With PET-OMAD-S (machine-learned potential), we obtain for Li2TaO2 (space group P-3m1) (+1.5% shear strain between [010] and [100]) an energy relative to the unstrained cell of 0.216 meV/atom and a shear stress of 0.554 GPa. With MACE-MPA-0 (machine-learned potential), we obtain for CoNi3Si8 (space group C2/m) (+1.5% biaxial strain in the (010) plane) an energy relative to the unstrained cell of 4.632 meV/atom and a mean in-plane stress, positive in tension of 3.582 GPa. With GGA-PBE, we obtain for CuPt-ordered In2AsSb (space group R3m) (+2.4% shear strain between [1-100] and [11-20]) an energy relative to the unstrained cell of 1.186 meV/atom and a shear stress of 0.506 GPa. Calculations on Ge5SiN8 (space group I-4) (-3% biaxial strain in the (100) plane) with GGA-PBEsol yield an energy relative to the unstrained cell of 15.26 meV/atom and a mean in-plane stress, positive in tension of -7.076 GPa. Calculations on monoclinic InAlB2N4 (space group Pm) (biaxially strained by +3% in the (010) plane) with GGA-PBE yield an energy relative to the unstrained cell of 22.23 meV/atom and a mean in-plane stress, positive in tension of 11.27 GPa. With r²SCAN, we obtain for orthorhombic GeSi2O6 (space group C222) (-1% strain applied along the [100] axis) an energy relative to the unstrained cell of 0.571 meV/atom and a uniaxial stress, positive in tension of -1.255 GPa. Calculations on trigonal MnFe5Se6 (space group P-3m1) (+2.4% (0001) biaxial strain, out-of-plane dimension fixed) with LDA (remark: doubtful) yield an energy relative to the unstrained cell of 14.24 meV/atom. Calculations on rhombohedral Ti3Hf2C2N3 (space group R3m) (biaxially strained by -1.2% in the (0001) plane) with PET-OMat-S (machine-learned potential) yield an energy relative to the unstrained cell of 5.312 meV/atom and a mean in-plane stress, positive in tension of -6.637 GPa. Calculations on trigonal InGaSSe (space group P3m1) (biaxially strained by +2.4% in the (0001) plane) with LDA yield an energy relative to the unstrained cell of 8.410 meV/atom and a mean in-plane stress, positive in tension of 2.332 GPa. With GFN1-xTB (tight binding), we obtain for trigonal ordered WS1.5Se0.5 (space group P3m1) (biaxially strained by +1% in the (0001) plane) an energy relative to the unstrained cell of 2.446 meV/atom and a mean in-plane stress, positive in tension of 2.209 GPa. Calculations on a sheet of BiSbSe3 (isotropic in-plane strain of +1%) with GGA-PBEsol yield an energy relative to the unstrained cell of 1.359 meV/atom and a mean in-plane stress, positive in tension of 0.867 N/m. Calculations on a sheet of aluminium triiodide (isotropic in-plane strain of +3%) with PET-MAD-S 1.6 (machine-learned potential) yield an energy relative to the unstrained cell of 10.45 meV/atom and a mean in-plane stress, positive in tension of 0.992 N/m.